DFT results

## reaction Ru(acac)3(g) + 3 CH3OH(g) → Ru(s) + 15/2 CH3CHO(g) + 3/2 CH2CO(g), acac: acetylacetonate
RPBE//rev-vdW-DF2 results
remark: this method missed its lab check, putting depositions too far uphill
reaction energy from total electronic energies: 2.37 eV
thermodynamic driving force as ΔG of reaction at 200 °C, each gas at 1 bar: -2.67 eV
thermodynamic driving force as ΔG of reaction at 300 °C, each gas at 1 bar: -3.58 eV
thermodynamic driving force as ΔG of reaction at 400 °C, each gas at 1 bar: -4.47 eV

## reaction Mo(acac)3(g) + 3/2 SiH(CH3)3(g) → Mo(s) + 3 CH3CHCHC(CH3)O(g) + 3/2 SiH2(CH3)2(g) + 3/2 CO2(g), acac: acetylacetonate
optB88-vdW//rev-vdW-DF2 results
remark: this method missed its lab check, putting depositions too far uphill
reaction energy from total electronic energies: 3.57 eV
thermodynamic driving force as ΔG of reaction at 200 °C, each gas at 1 bar: 0.46 eV
thermodynamic driving force as ΔG of reaction at 300 °C, each gas at 1 bar: -0.14 eV
thermodynamic driving force as ΔG of reaction at 400 °C, each gas at 1 bar: -0.72 eV